Simulation summary

With r²SCAN+rVV10 shifted to the HSE06 gap, we obtain for C<sub>15</sub>H<sub>15</sub>F<sub>2</sub>NO<sub>3</sub> in P-1 a static index of refraction (electronic only) of 1.70, a high-frequency dielectric constant ε<sub>∞</sub> of 2.90, an optical constant n at 589 nm of 1.74, a long-wavelength birefringence of 0.342, a birefringence at 589 nm of 0.391 and an Abbe number (ν<sub>d</sub>) of 25.

Calculations on InCrO<sub>3</sub> in R-3 with r²SCAN+U shifted to the HSE06 gap yield a static index of refraction (electronic only) of 2.10, a high-frequency dielectric constant ε<sub>∞</sub> of 4.40, an optical constant n at 589 nm of 2.15, a long-wavelength birefringence of 0.033, a birefringence at 589 nm of 0.034 and an Abbe number (ν<sub>d</sub>) of 27.

With r²SCAN shifted to the HSE06 gap, we obtain for K<sub>6</sub>CdF<sub>8</sub> in Fm-3m a static index of refraction (electronic only) of 1.39, a high-frequency dielectric constant ε<sub>∞</sub> of 1.93, an optical constant n at 589 nm of 1.40, an Abbe number (ν<sub>d</sub>) of 88, a direct absorption onset at α = 1 μm⁻¹ of 7.41 eV and a calculated onset–gap separation (E<sub>onset</sub> − E<sub>gap</sub>) of 0.60 eV.

Calculations on Sb<sub>2</sub>(HPO<sub>3</sub>)<sub>3</sub> in P-1 with r²SCAN shifted to the HSE06 gap yield a static index of refraction (electronic only) of 1.74, a high-frequency dielectric constant ε<sub>∞</sub> of 3.01, an optical constant n at 589 nm of 1.77, a long-wavelength birefringence of 0.073, a birefringence at 589 nm of 0.079 and an Abbe number (ν<sub>d</sub>) of 35.

With r²SCAN+rVV10 shifted to the HSE06 gap, we obtain for ordered Ba<sub>0.5</sub>Ca<sub>0.5</sub>Te in I4<sub>1</sub>/amd a static index of refraction (electronic only) of 2.38, a high-frequency dielectric constant ε<sub>∞</sub> of 5.68, an optical constant n at 589 nm of 2.58, a long-wavelength birefringence of 0.004, a birefringence at 589 nm of 0.014 and a direct absorption onset at α = 1 μm⁻¹ of 2.74 eV.

Calculations on RbLaO2 in R-3m with r²SCAN shifted to the HSE06 gap yield a static index of refraction (electronic only) of 1.85, a high-frequency dielectric constant ε<sub>∞</sub> of 3.42, an optical constant n at 589 nm of 1.88, a long-wavelength birefringence of 0.081, a birefringence at 589 nm of 0.088 and an Abbe number (ν<sub>d</sub>) of 36.

With r²SCAN shifted to the HSE06 gap, we obtain for SrMgPaN3 in P21/m a static index of refraction (electronic only) of 2.36, a high-frequency dielectric constant ε<sub>∞</sub> of 5.55, an optical constant n at 589 nm of 2.48, a long-wavelength birefringence of 0.205, a birefringence at 589 nm of 0.244 and an Abbe number (ν<sub>d</sub>) of 14.

With r²SCAN+rVV10 shifted to the HSE06 gap, we obtain for Sn<sub>2</sub>H<sub>3</sub>CPO<sub>3</sub>Cl<sub>2</sub> in P-1 a static index of refraction (electronic only) of 1.93, a high-frequency dielectric constant ε<sub>∞</sub> of 3.72, an optical constant n at 589 nm of 1.99, a long-wavelength birefringence of 0.111, a birefringence at 589 nm of 0.136 and an Abbe number (ν<sub>d</sub>) of 22.

With r²SCAN shifted to the HSE06 gap, we obtain for ZnAu<sub>2</sub>F<sub>8</sub> in P2<sub>1</sub>/c a static index of refraction (electronic only) of 1.71, a high-frequency dielectric constant ε<sub>∞</sub> of 2.92, an optical constant n at 589 nm of 1.74, a long-wavelength birefringence of 0.247, a birefringence at 589 nm of 0.268 and an Abbe number (ν<sub>d</sub>) of 32.

With r²SCAN+rVV10 shifted to the HSE06 gap, we obtain for Y2SiBr2 in R-3m a static index of refraction (electronic only) of 3.52, a high-frequency dielectric constant ε<sub>∞</sub> of 12.4, an optical constant n at 589 nm of 2.04, a long-wavelength birefringence of 1.197, a birefringence at 589 nm of 1.468 and a direct absorption onset at α = 1 μm⁻¹ of 0.88 eV.

With r²SCAN+rVV10 shifted to the HSE06 gap, we obtain for SbPSe<sub>3</sub> in Pnma a static index of refraction (electronic only) of 4.30, a high-frequency dielectric constant ε<sub>∞</sub> of 18.5, an optical constant n at 589 nm of 5.05, a long-wavelength birefringence of 0.792, a birefringence at 589 nm of 1.210 and a direct absorption onset at α = 1 μm⁻¹ of 1.06 eV.

Calculations on CsPdPS<sub>4</sub> in I4/mcm with r²SCAN+rVV10 shifted to the HSE06 gap yield a static index of refraction (electronic only) of 2.03, a high-frequency dielectric constant ε<sub>∞</sub> of 4.13, an optical constant n at 589 nm of 2.13, a long-wavelength birefringence of 0.397, a birefringence at 589 nm of 0.513 and an Abbe number (ν<sub>d</sub>) of 12.

With r²SCAN+rVV10 shifted to the HSE06 gap, we obtain for CsLiSe in P4/nmm a static index of refraction (electronic only) of 2.04, a high-frequency dielectric constant ε<sub>∞</sub> of 4.18, an optical constant n at 589 nm of 2.13, a long-wavelength birefringence of 0.010, a birefringence at 589 nm of 0.015 and an Abbe number (ν<sub>d</sub>) of 17.

With r²SCAN shifted to the HSE06 gap with spin–orbit coupling, we obtain for NaTlAg<sub>2</sub>Te<sub>2</sub> in P-3m1 a static index of refraction (electronic only) of 3.25, a high-frequency dielectric constant ε<sub>∞</sub> of 10.6, an optical constant n at 589 nm of 3.63, a long-wavelength birefringence of 0.497, a birefringence at 589 nm of 0.254 and a direct absorption onset at α = 1 μm⁻¹ of 0.85 eV.

Calculations on BiCuMgS3 in P21/m with r²SCAN shifted to the HSE06 gap yield a static index of refraction (electronic only) of 3.21, a high-frequency dielectric constant ε<sub>∞</sub> of 10.3, an optical constant n at 589 nm of 3.66, a long-wavelength birefringence of 0.484, a birefringence at 589 nm of 0.938 and a direct absorption onset at α = 1 μm⁻¹ of 1.46 eV.

With r²SCAN shifted to the HSE06 gap with spin–orbit coupling, we obtain for Cs<sub>2</sub>Zr<sub>7</sub>CI<sub>18</sub> in R-3 a static index of refraction (electronic only) of 3.08, a high-frequency dielectric constant ε<sub>∞</sub> of 9.50, an optical constant n at 589 nm of 2.83, a long-wavelength birefringence of 0.011, a birefringence at 589 nm of 0.048 and a direct absorption onset at α = 1 μm⁻¹ of 0.41 eV.

With r²SCAN shifted to the HSE06 gap, we obtain for ThTi<sub>2</sub>O<sub>6</sub> in C2/c a static index of refraction (electronic only) of 2.19, a high-frequency dielectric constant ε<sub>∞</sub> of 4.78, an optical constant n at 589 nm of 2.25, a long-wavelength birefringence of 0.127, a birefringence at 589 nm of 0.140 and an Abbe number (ν<sub>d</sub>) of 28.

With r²SCAN+rVV10 shifted to the HSE06 gap, we obtain for C<sub>9</sub>H<sub>8</sub>ClCoN<sub>3</sub>O<sub>3</sub> in Cc a static index of refraction (electronic only) of 1.73, a high-frequency dielectric constant ε<sub>∞</sub> of 3.00, an optical constant n at 589 nm of 1.77, a long-wavelength birefringence of 0.330, a birefringence at 589 nm of 0.373 and an Abbe number (ν<sub>d</sub>) of 23.

Calculations on C<sub>20</sub>H<sub>26</sub>CuN<sub>4</sub>O<sub>8</sub> in P-1 with r²SCAN+rVV10 shifted to the HSE06 gap yield a static index of refraction (electronic only) of 1.75, a high-frequency dielectric constant ε<sub>∞</sub> of 3.05, an optical constant n at 589 nm of 1.79, a long-wavelength birefringence of 0.469, a birefringence at 589 nm of 0.539 and an Abbe number (ν<sub>d</sub>) of 21.

Calculations on PdF<sub>4</sub> in P2<sub>1</sub>2<sub>1</sub>2<sub>1</sub> with r²SCAN shifted to the HSE06 gap yield a static index of refraction (electronic only) of 2.05, a high-frequency dielectric constant ε<sub>∞</sub> of 4.19, an optical constant n at 589 nm of 2.17, a long-wavelength birefringence of 0.083, a birefringence at 589 nm of 0.113 and an Abbe number (ν<sub>d</sub>) of 8.5.

With r²SCAN+rVV10 shifted to the HSE06 gap, we obtain for Rb<sub>3</sub>Ca<sub>2</sub>PaS<sub>6</sub> in C2/m a static index of refraction (electronic only) of 2.07, a high-frequency dielectric constant ε<sub>∞</sub> of 4.29, an optical constant n at 589 nm of 2.16, a long-wavelength birefringence of 0.052, a birefringence at 589 nm of 0.067 and an Abbe number (ν<sub>d</sub>) of 16.

With r²SCAN+rVV10 shifted to the HSE06 gap, we obtain for ordered CaAs<sub>0.5</sub>P<sub>0.5</sub> in P-6m2 a static index of refraction (electronic only) of 2.92, a high-frequency dielectric constant ε<sub>∞</sub> of 8.56, an optical constant n at 589 nm of 3.68, a long-wavelength birefringence of 1.073, a birefringence at 589 nm of 2.210 and a direct absorption onset at α = 1 μm⁻¹ of 2.17 eV.

Calculations on SrAg<sub>2</sub>GeSeS<sub>3</sub> in P1 with r²SCAN shifted to the HSE06 gap yield a static index of refraction (electronic only) of 2.48, a high-frequency dielectric constant ε<sub>∞</sub> of 6.18, an optical constant n at 589 nm of 2.67, a long-wavelength birefringence of 0.184, a birefringence at 589 nm of 0.255 and a direct absorption onset at α = 1 μm⁻¹ of 2.62 eV.

Calculations on SrB4S7 in Pmn21 with r²SCAN shifted to the HSE06 gap yield a static index of refraction (electronic only) of 2.42, a high-frequency dielectric constant ε<sub>∞</sub> of 5.87, an optical constant n at 589 nm of 2.51, a long-wavelength birefringence of 0.033, a birefringence at 589 nm of 0.039 and an Abbe number (ν<sub>d</sub>) of 22.

With r²SCAN shifted to the HSE06 gap with spin–orbit coupling, we obtain for Fr<sub>2</sub>NaGaF<sub>6</sub> in R-3m a static index of refraction (electronic only) of 1.54, a high-frequency dielectric constant ε<sub>∞</sub> of 2.36, an optical constant n at 589 nm of 1.55, a long-wavelength birefringence of 0.000, a birefringence at 589 nm of 0.000 and an Abbe number (ν<sub>d</sub>) of 82.

Calculations on C32H22Cd2N6O14 in P-1 with r²SCAN+rVV10 shifted to the HSE06 gap yield a static index of refraction (electronic only) of 1.74, a high-frequency dielectric constant ε<sub>∞</sub> of 3.03, an optical constant n at 589 nm of 1.78, a long-wavelength birefringence of 0.257, a birefringence at 589 nm of 0.289 and an Abbe number (ν<sub>d</sub>) of 23.

Calculations on K2NiF4-type La<sub>2</sub>NiO<sub>4</sub> with r²SCAN+U shifted to the HSE06 gap yield a static index of refraction (electronic only) of 2.16, a high-frequency dielectric constant ε<sub>∞</sub> of 4.65, an optical constant n at 589 nm of 2.21, a long-wavelength birefringence of 0.087, a birefringence at 589 nm of 0.091 and an Abbe number (ν<sub>d</sub>) of 30.

With r²SCAN shifted to the HSE06 gap with spin–orbit coupling, we obtain for Li<sub>3</sub>Tl<sub>2</sub>I<sub>5</sub> in C2/m a static index of refraction (electronic only) of 2.18, a high-frequency dielectric constant ε<sub>∞</sub> of 4.74, an optical constant n at 589 nm of 2.30, a long-wavelength birefringence of 0.032, a birefringence at 589 nm of 0.045 and an Abbe number (ν<sub>d</sub>) of 12.

Calculations on LiBaCl<sub>3</sub> in Pm-3m with r²SCAN shifted to the HSE06 gap yield a static index of refraction (electronic only) of 1.79, a high-frequency dielectric constant ε<sub>∞</sub> of 3.22, an optical constant n at 589 nm of 1.82, an Abbe number (ν<sub>d</sub>) of 44, a direct absorption onset at α = 1 μm⁻¹ of 6.48 eV and a calculated onset–gap separation (E<sub>onset</sub> − E<sub>gap</sub>) of 0.92 eV.

Calculations on IrTe<sub>2</sub>Br in R3m with r²SCAN shifted to the HSE06 gap with spin–orbit coupling yield a static index of refraction (electronic only) of 3.34, a high-frequency dielectric constant ε<sub>∞</sub> of 11.1, an optical constant n at 589 nm of 4.24, a long-wavelength birefringence of 0.331, a birefringence at 589 nm of 0.474 and a direct absorption onset at α = 1 μm⁻¹ of 1.57 eV.

With r²SCAN shifted to the HSE06 gap, we obtain for TlAu(IO3)4 in C2 a static index of refraction (electronic only) of 2.10, a high-frequency dielectric constant ε<sub>∞</sub> of 4.41, an optical constant n at 589 nm of 2.18, a long-wavelength birefringence of 0.201, a birefringence at 589 nm of 0.231 and an Abbe number (ν<sub>d</sub>) of 19.

Calculations on Cs<sub>2</sub>Pb<sub>2</sub>Ti<sub>2</sub>O<sub>7</sub> in P-3m1 with r²SCAN shifted to the HSE06 gap with spin–orbit coupling yield a static index of refraction (electronic only) of 1.92, a high-frequency dielectric constant ε<sub>∞</sub> of 3.70, an optical constant n at 589 nm of 1.98, a long-wavelength birefringence of 0.092, a birefringence at 589 nm of 0.110 and an Abbe number (ν<sub>d</sub>) of 22.